Crystal & System & Theory & Length of the new Mo-C bond in the product [Å] \\
\hline
OH-terminated α-cristobalite SiO$_2$(101), 4.9 single SiOH/nm² & reaction O-MoCl4* + AlMe3 → O-MoMeCl3* + AlMe2Cl (ligand swap with a co-reactant; following O-H* + MoCl5 → O-MoCl4* + HCl; the grafted Mo is bonded to one O of the surface), 1.63 nm² supercell & r²SCAN+rVV10 & 2.09 \\